Formula & Symmetry & System & Theory & Remark & Emission linewidth at 0 K for hole capture by the -2 charge state [eV] \\
\hline
β-Si3N4 & P63/m & O on N's site next to a vacancy of N, on the N site with 3 Si neighbours at a mean 1.73 Å and the N site with 3 Si neighbours at a mean 1.74 Å, net spin 1 μB at charge -1 and 0 μB at charge -2 & r2SCAN & such values missed their lab check & 0.55 \\